Simulation summary

compound; symmetry; case; theory; remark; result
ordered Mg0.5Zn0.5S0.75Te0.25; Amm2, no. 38; external pressure of 2 GPa; HSE06 hybrid DFT; -; "a 3.983 angstrom; cell length b 8.066 angstrom; unit-cell parameter c 11.37 angstrom; calculated density 3.664 g/cm^3; mean nearest-neighbour (NN) spacing 2.410 angstrom; minimum distance from S to its nearest neighbors 2.362 angstrom"
LaRhSi3; Fmm2, no. 42; -; TASK; -; electronic DOS in a window of about ±0.4 eV centered on the Fermi energy 0.290 states/eV per atom
Al5PAs3Sb; Imm2; -; optB86b-vdW; doubtful; hole effective mass (harmonic mean over directions) 0.268 m₀
AuNi5Sn2; I4/mmm, no. 139; -; LAK; -; formation enthalpy 0.07 eV atom⁻¹
CuInSnS4; I-4, no. 82; -; optB88-vdW; -; mean atomic volume 24.1 Å^3/atom
Ba2SrS3; P-3m1, no. 164; -; GLLB-SC; -; computed direct band gap 4.762 eV
Ga4Al3P4As3; R3m; -; DFT (PBEsol); -; hole effective mass (harmonic mean over directions) 0.234 m₀
Mg2Zn3S2Te3; Imm2; -; MACE-MPA-0 (machine-learned potential); -; Debye temperature from elastic wave velocities 231.9 K
B5N2As2Sb; R3m; -; MACE-MPA-0 (machine-learned potential); -; lowest optical phonon frequency at Γ (imaginary shown as negative) 59.61 cm⁻¹
SnSi5; P3m1, no. 156; -; PBEsol on HSE06 bands with spin–orbit coupling; doubtful; "300 K ab-plane hole mobility μh 2643 cm² V⁻¹ s⁻¹; hole mobility along the c axis at 300 K 426.0 cm² V⁻¹ s⁻¹; average μh in the strain plane at 300 K 2643 cm² V⁻¹ s⁻¹; μp normal to the strained plane at 300 K 426.0 cm² V⁻¹ s⁻¹"
Sc2TiPt3; Immm; -; SevenNet-l3i5 (machine-learned potential); -; mean atomic volume 18.1 Å^3/atom
LiZnGe; F-43m, no. 216; -; rev-vdW-DF2; -; formation enthalpy 0.07 eV atom⁻¹